DFT results

- Pd2PtIn3 (space group P-3m1): MS-B86bl atomic volume 17 Å3/atom
- Hg3ZnSTe3 (space group R3m, No. 160): LDA formation enthalpy -0.2 eV per atom
- Hg2Ag3 (space group C2/m): HSE06 formation enthalpy 0.0 eV per atom
- Mo2IrSi3 (molybdenum iridium silicide) (space group P4/mmm, No. 123), +3% (110) biaxial strain: r2SCAN lattice strain Δd/d0 of the (110) planes -3.296 %
- ordered Hf0.5Ti1.5Cu (space group P4mm, No. 99): r2SCAN formation enthalpy -0.1 eV per atom
- Nb2N2SO (space group P-1): LDA excess enthalpy over a mechanical mixture of P21/c NbNO and P21/c NbNS 64.60 meV per atom
- AgMgVSO3 (space group P1, No. 1): MACE-MPA-0 (machine-learned potential) (remark: without LO-TO splitting) maximum zone-center phonon frequency (no LO-TO splitting) 806 cm^-1
- CuAlSTe (space group Cc): r2SCAN d_min(Te–first shell) 2.587 Å, maximum first-shell bond length around tellurium 2.616 Å
- K2PbCl6 (potassium hexachloroplumbate(IV)) (space group P-3m1, No. 164): optB86b-vdW (remark: doubtful) hole effective mass (harmonic mean over directions) 1.463 m₀
- Ca2IrInN (calcium iridium indium nitride) (space group P4/mmm, No. 123): rMS-RPBEl theoretical energy band gap 0.0 eV
- CaAl2Te2Se2 (space group Pnc2, No. 30), lattice fixed to that of SrAl2Te2Se2: TASK theoretical minimum direct band gap 3.551 eV
- Cd2InPN4 (space group Pmn2_1, No. 31): MACE-MPA-0 (machine-learned potential) (remark: without LO-TO splitting) maximum zone-center phonon frequency (no LO-TO splitting) 767 cm^-1